DFT results

With r²SCAN+rVV10, we obtain for one Ni adatom on the Cu(110) surface biaxially compressed by 3% a shortest interatomic distance to Cu at the equilibrium adsorption site (lowest in energy) of 2.31 Å, a Δz from the clean surface's topmost atom, at the most stable binding site of 1.05 Å, a Bader charge at the most stable site of -0.09 e and an adatom spin moment magnitude (Hirshfeld) at the preferred adsorption site of 0.07 Bohr magnetons.